DFT results

Cr2Pd3Pt3 [Fmmm, #69] | HSE06 | average DOS within approximately ±0.4 eV of the Fermi level 0.694 states/eV per atom | spin polarization near the Fermi level 27.83 % | largest on-site spin moment 3.477 μ_B